First-principles data

formula  symmetry  case  method  remark  result
InAs  F4̄3m, cubic  S_As at the (111) CTB, rotational twin, charge state +1  DFT (r2SCAN)  not checked against measurements  dopant segregation energy at the site closest to the fault plane, taken from the side of the polar fault with the lower dopant energy, negative values meaning segregation is favored -0.016 eV
otherwise H-covered Si(001)-2×1, with one Ge atom just under the site  -  reaction Cl* + H* → HCl(g) (recombinative desorption) at neighbouring atoms of two dimers in one row (Si-Cl and Si-H), 2.36 nm² cell  transition-state theory on HSE06-D3(BJ)//r2SCAN+rVV10  r2SCAN+rVV10 missed its lab check on barriers; the products lie above the transition state  log10 of the rate coefficient for crossing the barrier, in s⁻¹, at 400 °C -8.0; log10 of the rate coefficient for crossing the barrier, in s⁻¹, at 600 °C -2.9; log10 of the rate coefficient for crossing the barrier, in s⁻¹, at 800 °C 0.2; log10 of the rate coefficient for crossing the barrier, in s⁻¹, at 1000 °C 2.4
wurtzite BeO  -  beryllium-site indium, charge state +1  DFT (r2SCAN)  -  In–O interatomic distance (3 closest O neighbours) 1.97 Å; force constant k of the In–O stretch (3 nearest O atoms) 18.8 eV/Å²; separation between indium and its 4th closest neighboring oxygen atom 1.98 Å; In–O stretching force constant for the 4th nearest O atom 17.1 eV/Å²
a-InGaZnO₄ obtained at a quenching rate of 3 K ps⁻¹  -  nearest metal to an H on metal at interstitial H (charge -1)  HSE06 on r2SCAN geometries  such values missed their lab check; a learned potential made the glass; most sites include a lasting rearrangement of the glass; most sites probably have a lower form  mean absolute ⁶⁷Zn NQCC (C_Q) across 15 sites where that atom is Zn 19.8 MHz; ⁶⁷Zn C_Q magnitude (min of 15 Zn sites) 6.0 MHz; maximum absolute nuclear quadrupole coupling constant C_Q of zinc-67 among 15 sites where that atom is zinc 37.5 MHz; site-to-site variation in the absolute ⁶⁷Zn quadrupole coupling constant C_Q (1σ, 15 zinc sites) 9.9 MHz; size of the quadrupole coupling C_Q of ⁶⁷Zn (mean over the 10 sites where it's bonded to 3 O and 1 H) 20.4 MHz; size of the quadrupole coupling C_Q of ⁶⁷Zn (mean over the 5 sites where it's bonded to 4 O and 1 H) 18.5 MHz
V_N–H complex near the Si(001)/Si₃N₄ interface  -  in the silicon, 0.1 Å away from interface 1  DFT (r2SCAN)  one site in one model; includes a wider rearrangement of the stack; not checked against measurements  reaction energy ΔE for passivation with a reservoir of H₂ molecules (Fermi level in the middle of the silicon band gap, negative when exothermic) -1.15 eV
a-InGaZnO (In:Ga:Zn = 5:1:3)  -  O atom (bonded to 2 In, 1 Ga and 1 Zn; 3.21 Å from the defect) at an O vacancy holding one H (charge +1; as H on metal; the missing O was bonded to 3 In and 1 Zn; nearest metals In at 1.9 Å, In at 2.5 Å, In at 2.5 Å, Zn at 2.6 Å and In at 3.3 Å)  DFT (r2SCAN)  such values missed their lab check; a learned potential made the glass; includes a lasting rearrangement of the glass  C_Q (e²qQ/h) of ¹⁷O -1.34 MHz; EFG asymmetry parameter η 0.86
the reaction SiCl2OC(CH3)(CHC(CH3)(O))* → acac* + SiCl2* on Ni/Si-terminated NiSi(111)  -  acac: acetylacetonate  harmonic transition-state theory on optB88-vdW//rev-vdW-DF2  the same calculation in rev-vdW-DF2 missed its lab check on barriers  log10 of the backward rate constant in site⁻¹ s⁻¹ at 300 °C and unit coverages 4.7
dissociative electron ionisation of an isolated InF₂I molecule into InFI⁺, atomic fluorine and 2 outgoing electrons  -  -  ωB97M-V//ωB97X-D3(BJ)  not checked against measurements  reaction threshold energy from thermochemistry at 0 K 12.45 eV
non-crystalline HfO₂ carrying 6.7 OH per nm² of surface  -  surface Hf atom (bonded to 6 O, and to S of the adsorbate; 3.3 Å below the adsorbate-free surface's top heavy atom) beside intact adsorbed HexSH, at a coverage of 0.84/nm²  r2SCAN on r2SCAN+rVV10 geometries  one small patch, and a learned potential made the glass  Bader charge on Hf in the ground state 2.60 e; Hf Bader charge (core-hole state, incl. hole charge) 2.72 e
(101)-oriented α-cristobalite SiO₂ capped with 4.9 NH₂ per nm² of surface  -  reaction BuSH → SBu* + H* (by S-H scission, opening one of the surface's Si-O bonds; BuSH = butanethiol), in-plane cell area 1.63 nm², pressure of the gas 10 Pa  transition-state theory on ωB97M-V//r2SCAN+rVV10  r2SCAN+rVV10 missed its lab check on sticking probabilities; the product can fall back, so it assumes a further step that takes 1 s; the slab has a lower form; the surface is metastable, as it has a lower form; with estimated vibrations  log10 of the net rate per site in s⁻¹ at 150 °C, for this reaction in the absence of competing ones -30.3; log10 of the net rate per site in s⁻¹ at 250 °C, for this reaction in the absence of competing ones -27.5; log10 of the net rate per site in s⁻¹ at 350 °C, for this reaction in the absence of competing ones -25.5; log10 of the net rate per site in s⁻¹ at 450 °C, for this reaction in the absence of competing ones -24.1
non-crystalline Al₂O₃ with 7.2 surface OH groups per square nanometer  -  tricarbonyl(trimethylenemethane)ruthenium adsorbed on a full inhibitor layer of acetylacetone (enol) (bound by Hacac + OH* → C5H7O2* + H2O; 3.6 per nm²), 1.11 nm² periodic slab model  transition-state theory on r2SCAN+rVV10  not checked against measurements; one patch of a glass that a learned potential made; the slab has a lower form; with estimated vibrations  log10 of the rate constant for non-dissociative desorption in s⁻¹ at 150 °C 12.0
clean GaAs(111)B-(2×2) surface  -  reaction Al(CH3)3(g) → Al(CH3)2* + CH3* (dissociative adsorption) at two atoms of one trimer (bare As and bare As), 1.66 nm² simulation cell  RPBE//r2SCAN+rVV10  r2SCAN+rVV10 missed its lab check on barriers  activation energy with respect to the adsorbed reactant 1.63 eV; transition state energy with respect to the isolated reactants 1.82 eV; reverse reaction barrier 1.64 eV; overall energy barrier (largest rise from any state to a later one) 1.82 eV
gaseous HfF3  -  10 Pa in 100 Pa N₂  unimolecular rate theory on ωB97M(2)//PBE0-D3(BJ)  the same calculation in ωB97M-V missed its lab check on main-group rates  decadic logarithm of the maximum total rate coefficient for single-step unimolecular decomposition in s⁻¹ at 100 °C -74.8; decadic logarithm of the maximum total rate coefficient for single-step unimolecular decomposition in s⁻¹ at 200 °C -56.1; decadic logarithm of the maximum total rate coefficient for single-step unimolecular decomposition in s⁻¹ at 300 °C -44.0; decadic logarithm of the maximum total rate coefficient for single-step unimolecular decomposition in s⁻¹ at 400 °C -35.6
2-atom Ta nucleus on H-terminated Si(111) (1 H per top Si)  -  best structure found, including reacted configurations  r2SCAN+rVV10  it reacts with the surface, and a lower structure may well be missing  minimum intra-cluster Ta-Ta bond length 2.68 Å; d_min to surface H 1.79 Å; net Hirshfeld spin moment of the cluster 0.0 μB; adhesion energy relative to the free cluster frozen in its supported geometry (positive = bound) 8.31 eV
CHCHCHC(CH)CHC adsorbate on Ru(0001)  -  -  rev-vdW-DF2  -  total net Bader charge summed over the adsorbate atoms -1.41 e; work function shift on adsorption at 1 adsorbate per 1.02 nm² -0.74 eV; harmonic ν_max of the adsorbate 3058 cm-1
a-InGaZnO (In:Ga:Zn = 2:1:1)  -  O atom (bonded to 2 In and 1 Zn at 1.96 to 2.09 Å), defect-free, melt-quenched sample 4  HSE06 on r2SCAN geometries  such values missed their lab check; a learned potential made the glass  C_Q (e²qQ/h) of ¹⁷O 5.38 MHz